AgLaCaSe3 (space group P2_1/m) by SCAN0 → computed largest gap near E_F 2.528 eV, computed HOMO-LUMO gap 2.528 eV